Calculated properties

Compound & Symmetry & System & Functional & Remark & Top optical phonon [cm-1] \\
\hline
YFe2S3 & P-3m1 & - & r2SCAN & not the ground state; without LO-TO splitting & 307 \\
Ga4AlAs3Sb2 & R3m & - & PBEsol & without LO-TO splitting & 356 \\
InPdSc & Cmcm & - & SevenNet-0 (machine-learned potential) & without LO-TO splitting & 179 \\
half-Heusler PtMgSb & - & - & r2SCAN & without LO-TO splitting & 239 \\
Ag$_4$Rb$_3$KSe$_4$ & I4mm & under +1.8% shear between [001] and [110] & MACE-MPA-0 (machine-learned potential) & without LO-TO splitting & 127 \\
HfAgPO$_5$ & C2/c & - & HISS & without LO-TO splitting & 1127 \\
ThNBr (thorium nitride bromide) & P4/nmm & (001) biaxial strain, ε$_∥$ = -1.5%, ε$_⊥$ = 0 & LDA & doubtful: it relaxed to a cell whose proportions differ from the given one's by over 8%; without LO-TO splitting & 575 \\
SiBr$_4$ (silicon tetrabromide) & I$\bar{4}$2m & P = 4 GPa & vdW-DF2 & without LO-TO splitting & 437 \\
GaVO$_4$ (gallium vanadate) & I$\bar{4}$ & - & GAM & without LO-TO splitting & 921 \\
Cu$_4$AuLi$_5$ & Cmmm & - & HSE06 & without LO-TO splitting & 435 \\
CoFeCaP$_2$ & I$\bar{4}$m2 & - & HSE06 & without LO-TO splitting & 399 \\
HfBaP$_2$ & R$\bar{3}$m & - & vdW-DF-C09 & without LO-TO splitting & 322 \\